Computed values

According to RPBE ΔSCF on r²SCAN+rVV10 geometries, a surface Ru atom (bonded to 9 Ru, and to 2 C of the adsorbate; 0.1 Å above the adsorbate-free surface's top heavy atom; one of 2 alike) beside reacted Pt(MeCp)Me3 (split into C2H6Pt (on Ru), C6H7 (on Ru) and CH3 (on Ru)) on uncovered (0001) face of ruthenium (adsorbate coverage of 0.99 per nm²) (remark: its lab check passed, but had no case like this; other products may be lower) has a Ru 3d5/2 binding energy (referenced to the Fermi level, calibrated to one measured line) of 279.71 eV and a Ru 3d5/2 BE shift from the substrate signal of -0.29 eV.